First-principles data

compound  case  method  shortest Ga–F bond length [angstrom]  longest Ga–F bond [angstrom]
[GaF<sub>5</sub>]²⁻ dissolved in water  trigonal bipyramid, spin singlet  B3LYP-D4/C-PCM with no outer waters  1.863  1.905